We ran RPA@r²SCAN on CdI2-type TiTe<sub>2</sub> and found that its heat of formation is -0.78 eV/atom. In the lab, it shows a formation enthalpy of -50.9 kcal/mol.
We ran DFT (PBEsol) on Ca<sub>2</sub>Rh<sub>3</sub>Pt in #166 and found that its heat of formation is -0.54 eV/atom.
When EuCa<sub>2</sub>Sn<sub>4</sub> in #71 is calculated with DFT (PBEsol), the heat of formation is -0.60 eV/atom.
We ran r²SCAN+SOC on Zr3Mo13 in Amm2 (remark: doubtful: it includes the strain energy of another functional's geometry) and found that its heat of formation is 0.02 eV/atom.
When GdCr2Ge2 in I4/mmm is calculated with rMS-RPBEl, the heat of formation is -0.45 eV/atom.
We ran DFT (PBEsol) on Hf<sub>8</sub>Ni<sub>4</sub>As<sub>3</sub>P in #8 and found that its heat of formation is -0.89 eV/atom.
We ran SevenNet-0+D3(BJ) (machine-learned potential) on Ga3AlAs4 in Cm and found that its heat of formation is -0.34 eV/atom.
We ran r2SCAN meta-GGA on Ti3Co3Al2 in R32 and found that its heat of formation is -0.31 eV/atom.
We ran DFT (PBEsol) on ZrAuAl in #74 and found that its heat of formation is -0.61 eV/atom.
When Ta<sub>2</sub>TiMo<sub>9</sub> in #71 is calculated with SevenNet-l3i5 (machine-learned potential), the heat of formation is -0.15 eV/atom.
We ran DFT (PBEsol) on V2Mo2O7 in C2/m and found that its heat of formation is -2.00 eV/atom.
When HfTi5C4 in P3m1 is calculated with DFT (PBEsol), the heat of formation is -0.75 eV/atom.
We ran DFT (PBEsol) on Fr2Pt2Br3Cl3 in R-3m and found that its heat of formation is -0.95 eV/atom.
When Zr2PdSi2 in Immm is calculated with PET-OMat-S (machine-learned potential), the heat of formation is -0.95 eV/atom.
When MgNiO<sub>2</sub> in #47 is calculated with r2SCAN meta-GGA (remark: doubtful: it includes the strain energy of another functional's geometry), the heat of formation is -2.14 eV/atom.
When LaAgSbF in #129 is calculated with HSE06 hybrid DFT, the heat of formation is -1.96 eV/atom.
When Li<sub>8</sub>AgAuBr<sub>6</sub> in #71 is calculated with r2SCAN meta-GGA, the heat of formation is -1.35 eV/atom.
We ran DFT-LDA on HfPt<sub>2</sub>Se<sub>5</sub>Te in #156 (remark: doubtful: it includes the strain energy of another functional's geometry) and found that its heat of formation is -0.57 eV/atom.
We ran DFT-LDA on InGe<sub>2</sub> in #139 and found that its heat of formation is 0.22 eV/atom.
We ran HSE06 hybrid DFT on AlAsO4 in C2 and found that its heat of formation is -1.93 eV/atom. Experiment gives AlAsO4 (P3121) a formation enthalpy of -1431.1 kJ/mol (298.15 K).
When Co<sub>3</sub>Ga in #225 is calculated with LAK (remark: doubtful: it includes the strain energy of another functional's geometry), the heat of formation is -0.08 eV/atom.
When C<sub>4</sub>H<sub>8</sub>N<sub>2</sub>O<sub>4</sub> in #12 is calculated with optPBE-vdW, the heat of formation is -0.59 eV/atom.
We ran PET-OMat-S (machine-learned potential) on Mo<sub>2</sub>WCo<sub>3</sub>AlGe<sub>2</sub> in #6 and found that its heat of formation is -0.03 eV/atom.
We ran DFT-LDA on Nb<sub>5</sub>MoPt<sub>4</sub> in #123 (remark: doubtful: it includes the strain energy of another functional's geometry) and found that its heat of formation is -0.35 eV/atom.